LiNi2FeO4 (No. 123) by r²SCAN => energy of formation -1.50 eV/atom